Sr7CaIr2O12 (R32)
functional: DFT (r2SCAN)
average Bader volume of Sr: 16.4 Å^3
average Bader volume of Ca: 12.0 Å^3
average Bader volume of Ir: 11.9 Å^3
average Bader volume of O: 14.1 Å^3

calcium iridium silicide (Ca2Ir3Si5) (C2/c)
functional: DFT (r2SCAN)
average Bader volume of Ca: 12.2 Å^3
average Bader volume of Ir: 24.2 Å^3
average Bader volume of Si: 13.6 Å^3